rev-vdW-DF2 predicts that N2H4 on Br-precovered Mo(110) (3.6 Br/nm²) (slab cell with a surface area of 1.12 nm²) has a shortest adsorbate-to-substrate N–Mo bond distance of 2.28 Å, a d_N–H of the adsorbed species of 1.03 Å and an intramolecular N–N bond length of the adsorbed species of 1.47 Å.